Calculated properties

InGaS2Se (Cm); r²SCAN+D3(BJ); atomic volume 24.5 Å3/atom
SnGe2Se6 (C2/c); AM05; E_f -0.23 eV per atom